Computed values

compound; symmetry; method; remark; net magnetization [μB/atom]
Cr2 Ga1 Na1 O4; P-3m1, #164; r2SCAN+U; -; 0.0
FeCoCu2Be3; Cmcm; DFT (r2SCAN); the magnetic order is undecided; 0.3
Cu2 Hf1 Mn1 S4; Pc, #7; r2SCAN+rVV10; -; 0.0
Ba1 Cu1 Fe1 O5 Y1; P4/nmm, #129; r2SCAN+U; -; 0.0
F20 In3 N1 O2 Rb1 Sc3; P-1, #2; DFT (r2SCAN); -; 0.0
Ca1 La1 Mg1 O6 Ta1; P2_1, #4; r2SCAN+U; -; 0.0
Au2 Co1 Pd2; I4/mmm, #139; DFT (r2SCAN); the magnetic order is undecided; 0.0
Ba1 P2 Ti1; Cmme, #67; DFT (r2SCAN); -; 0.0
Re3Fe2B; P63/mmc; DFT (r2SCAN); -; 0.0
V4PtGa3; P-4m2; DFT (PBEsol); -; 0.0
F5 Fe1 Mn1; C2/c, #15; hybrid DFT (HSE06); -; 0.0
Li2MnPd3; R-3m; DFT (r2SCAN); -; 0.0
B2 O7 Sn2; C2/m, #12; DFT (r2SCAN); -; 0.0
Ba1 N1 Ni1; Pnma, #62; DFT (r2SCAN); -; 0.0
Er1 Fe3 N4; I-42m, #121; DFT (r2SCAN); 4f moments left out; 0.1
Ge1 I3 Pb1; P-3m1, #164; r2SCAN+rVV10; -; 0.0
Al2 As2 Fe2 O17 Sr7 Ti4; I4/mmm, #139; DFT (r2SCAN); -; 0.0
Co4 Ge1 Nb5; P1, #1; DFT (r2SCAN); -; 0.0
GeAs2Se5; P1; r2SCAN+rVV10; -; 0.0
B5 Co4 Ir2 Mn1; P-3m1, #164; DFT (r2SCAN); -; 0.0
Cd1 Fr1 Nd1 Po3; Cmcm, #63; r2SCAN+rVV10; 4f moments left out; 0.0
Co2 Rh2 Sr3; Immm, #71; DFT (r2SCAN); -; 0.0
disilver selenide; P4/nmm, #129; hybrid DFT (HSE06); -; 0.0
Sc1 Si2 Y2; P4/mbm, #127; DFT (r2SCAN); -; 0.1
CuPtMo2S6; Pnma; r2SCAN+rVV10; -; 0.0
As3 Cr1 Fe3; P6_3/mmc, #194; r2SCAN+rVV10; -; 1.5
Be1 Li4 Se3; I4_1/a, #88; HSEsol; -; 0.0
Cu3 Ga1 O6; P-3m1, #164; DFT (r2SCAN); -; 0.0
Al2 C1 S1; P-3m1, #164; r2SCAN+rVV10; -; 0.0
Ir1 Pt1 S5 Zr1; R-3m, #166; r2SCAN+rVV10; -; 0.0
Ac1 Nb1 O4; P2/c, #13; DFT (r2SCAN); -; 0.0
In1 Si1; P-1, #2; DFT (r2SCAN); -; 0.0